[DFT (PBE)] triclinic GeSi₄Sn [P1̄, triclinic], V(Ge)× center, 36-atom simulation cell: computed energy separation between the highest filled and lowest empty states = 0.000 eV
[DFT (PBEsol)] orthorhombic IrPd₂ (010) surface [Cmmm, orthorhombic], 17.4-Å-thick slab: mean NN distance = 2.676 angstrom, height difference between the highest and lowest nuclei in the film = 15.59 angstrom, shortest interatomic distance = 2.642 angstrom
[MACE-MPA-0 (machine-learned potential)] orthorhombic ordered Ba₀.₅Ca₀.₅Al₄ [Cmmm, orthorhombic]: E_form = -0.2 eV/atom
[r2SCAN meta-GGA] trigonal ordered Cd₀.₅Zn₀.₅O [P3m1, trigonal]: computed largest spacing between adjacent energy levels near the Fermi level = 0.229 eV, computed energy separation between the highest filled and lowest empty states = 0.229 eV
[r2SCAN meta-GGA] Ca3SnSe4 [Pmmm], neutral Sn-on-Se antisite (site 3 of 3), 32-atom cell (remark: doubtful: the moment doesn't fit the electron count, so bands are partly filled on this k-mesh): net spin magnetic moment per cell = 1.333 μ_B, largest local spin magnetic moment μ_spin = 0.381 μ_B
[DFT (PBE)] ordered In₀.₂₅Ga₀.₇₅S, 2D slab (remark: doubtful): ionization potential = 6.1 eV
[PET-OMat-S (machine-learned potential)] rhombohedral AlInPSb (112̄0) surface [R3m, rhombohedral], 6.4-Å-thick slab: surface energy = 0.4 J/m^2
[RPBE] trigonal BGaP₂ (112̄0) surface [P3m1, trigonal], 3.5-Å-thick slab (remark: doubtful: it includes the strain energy of another functional's geometry): surface energy = 0.2 J/m^2